[r2SCAN meta-GGA] amorphous InGaZnO4 with a low mass density of 5.24 g cm⁻³, O atom (bonded to 2 Ga and 1 Zn; 3.61 Å from the defect) at an O vacancy (charge 0; the missing O was bonded to 1 In and 2 Zn; nearest metals In at 1.7 Å, Zn at 1.7 Å, Zn at 2.9 Å, Ga at 3.1 Å and Ga at 3.3 Å) (remark: such values missed their lab check; a learned potential made the glass): electric quadrupole coupling constant C_Q of the O-17 nucleus = 5.43 MHz, ηQ = 0.19